First-principles data

With HSE, we obtain for ZnAs2 (zinc diarsenide) (Pna21) a minimum optical phonon frequency ω_min at the Γ point (imaginary modes negative) of 57.46 cm-1.

Calculations on Cs6OPo2 (P-3m1) with GGA-PBEsol yield a minimum optical phonon frequency ω_min at the Γ point (imaginary modes negative) of 23.31 cm-1, a mean high-frequency relative permittivity of 4.973 and an orientationally averaged refractive index in the long-wavelength limit of 2.230.

With HSEsol, we obtain for In2Ga2AsSb3 (P-4m2) (on the lattice of In2Al2AsSb3) a minimum optical phonon frequency ω_min at the Γ point (imaginary modes negative) of 46.19 cm-1.

With PET-MAD-S 1.6+D3(BJ) (machine-learned potential), we obtain for Bi2OS2 (P4/nmm) (under biaxial strain of +3% in the (001) plane) a minimum optical phonon frequency ω_min at the Γ point (imaginary modes negative) of -64.11 cm-1.

With r²SCAN, we obtain for Hg2Cd2S3Se (P3m1) a minimum optical phonon frequency ω_min at the Γ point (imaginary modes negative) of 21.04 cm-1, a direction-averaged lattice contribution to the thermal conductivity at 300 K of 1.554 W m-1 K-1, a phonon thermal conductivity perpendicular to the c-axis at 300 K of 1.766 W m-1 K-1, a c-axis phonon thermal conductivity κ_ph at T = 300 K of 1.131 W m-1 K-1 and an average lattice thermal conductivity of the isotopically pure crystal at 300 K of 1.568 W m-1 K-1.

With r²SCAN, we obtain for PtS (platinum(II) sulfide) (P42/m) (under biaxial strain of +0.75% in the (001) plane) a minimum optical phonon frequency ω_min at the Γ point (imaginary modes negative) of 78.32 cm-1.

Calculations on Ba2ZrTiN4 (P4mm) (under biaxial strain of +2.4% in the (001) plane) with MACE-MPA-0 (machine-learned potential) yield a minimum optical phonon frequency ω_min at the Γ point (imaginary modes negative) of 69.68 cm-1.

Calculations on Ni3C (nickel carbide) (R-3c) (+2.4% (0001) biaxial strain, out-of-plane dimension fixed) with MACE-MPA-0 (machine-learned potential) yield a minimum optical phonon frequency ω_min at the Γ point (imaginary modes negative) of 110.5 cm-1.

Calculations on LuGe2NbO8 (I-4) with r²SCAN yield a minimum optical phonon frequency ω_min at the Γ point (imaginary modes negative) of 146.1 cm-1, a direction-averaged lattice contribution to the thermal conductivity at 300 K of 7.387 W m-1 K-1, a phonon thermal conductivity perpendicular to the c-axis at 300 K of 8.615 W m-1 K-1, a c-axis phonon thermal conductivity κ_ph at T = 300 K of 4.930 W m-1 K-1 and an average lattice thermal conductivity of the isotopically pure crystal at 300 K of 7.431 W m-1 K-1.

Calculations on chalcopyrite-type zinc tin antimonide (-3% [110] uniaxial strain) with r²SCAN yield a minimum optical phonon frequency ω_min at the Γ point (imaginary modes negative) of 47.72 cm-1.

Calculations on CdAs2 (cadmium diarsenide) (I4122) with GGA-PBEsol yield a minimum optical phonon frequency ω_min at the Γ point (imaginary modes negative) of 47.62 cm-1, a direction-averaged lattice contribution to the thermal conductivity at 300 K of 2.981 W m-1 K-1, a phonon thermal conductivity perpendicular to the c-axis at 300 K of 2.214 W m-1 K-1, a c-axis phonon thermal conductivity κ_ph at T = 300 K of 4.515 W m-1 K-1 and an average lattice thermal conductivity of the isotopically pure crystal at 300 K of 2.998 W m-1 K-1.

Calculations on InGa5AlSb7 (R3m) with r²SCAN yield a minimum optical phonon frequency ω_min at the Γ point (imaginary modes negative) of 25.33 cm-1.

With PET-OMat-S (machine-learned potential), we obtain for LuYRu2Si2 (P4mm) a minimum optical phonon frequency ω_min at the Γ point (imaginary modes negative) of 95.62 cm-1.

With vdW-DF3-opt2, we obtain for HgAlSCl (P3m1) a minimum optical phonon frequency ω_min at the Γ point (imaginary modes negative) of 23.76 cm-1.

Calculations on BaYZn4 (Immm) with r²SCAN yield a minimum optical phonon frequency ω_min at the Γ point (imaginary modes negative) of 38.23 cm-1.

With r²SCAN, we obtain for MgCdZn3O5 (R3m) a minimum optical phonon frequency ω_min at the Γ point (imaginary modes negative) of 36.76 cm-1, a phonon thermal conductivity perpendicular to the c-axis at 300 K of 19.82 W m-1 K-1 and an average lattice thermal conductivity of the isotopically pure crystal at 300 K of 16.37 W m-1 K-1.

Calculations on Ga7N2P4As (R3m) with GGA-PBEsol yield a minimum optical phonon frequency ω_min at the Γ point (imaginary modes negative) of 41.65 cm-1.

With GGA-PBEsol, we obtain for MgHgZnCdTe4 (Cm) (-2% biaxial strain in the (010) plane) a minimum optical phonon frequency ω_min at the Γ point (imaginary modes negative) of 22.60 cm-1.

Calculations on SnSeS (P2/m) with LDA yield a minimum optical phonon frequency ω_min at the Γ point (imaginary modes negative) of 66.88 cm-1.

With PET-MAD-S 1.6 (machine-learned potential), we obtain for SnZrCl6 (R-3) (-0.8% [0001] uniaxial strain) a minimum optical phonon frequency ω_min at the Γ point (imaginary modes negative) of 43.89 cm-1.

Calculations on ScInCdAl (Pmmm) with r²SCAN yield a minimum optical phonon frequency ω_min at the Γ point (imaginary modes negative) of 86.17 cm-1.

With HSE, we obtain for Co2NiAl2 (R3m) (remark: doubtful) a minimum optical phonon frequency ω_min at the Γ point (imaginary modes negative) of -263.5 cm-1.

Calculations on Zr2GaSb3 (P-4m2) (+2.4% shear deformation between [100] and [001]) with SevenNet-0 (machine-learned potential) yield a minimum optical phonon frequency ω_min at the Γ point (imaginary modes negative) of 42.47 cm-1.

Calculations on CaAlLaGa (F-43m) with PET-OMat-S (machine-learned potential) yield a minimum optical phonon frequency ω_min at the Γ point (imaginary modes negative) of 108.4 cm-1.